Simulation summary

Calculations on an O vacancy defect next to O-site S in monoclinic hafnium oxide (space group P2_1/c) (charge +1, spin 1/2, on the O site with 3 Hf at a mean 2.08 Å and the O site with 3 Hf at a mean 2.08 Å, about C1 symmetry, nucleus: Hf with 6 O at 2.03 to 2.28 Å and 1 S at 2.50 Å, 5.95 Å from the atom with the most spin) with DFT-HSE06 (remark: hardly checked against measurements for such a metal; the orbital term is left out, and may be large; the isotropic part lacks core polarization) yield a smallest-magnitude principal value of the ¹⁷⁷Hf hyperfine tensor of 42.5 MHz, a ¹⁷⁷Hf A-tensor eigenvalue of intermediate magnitude of 42.9 MHz and a largest-magnitude principal value of the ¹⁷⁷Hf hyperfine tensor of 50.4 MHz.